Simulation summary

At the TASK level, In2Ge3SiS2 (P3m1) shows a computed difference between the minimum direct gap and the fundamental gap with the TASK functional of 0.00 eV.
At the TASK level, Cd3SiP2S2 (#115) shows a computed difference between the minimum direct gap and the fundamental gap with the TASK functional of 0.05 eV.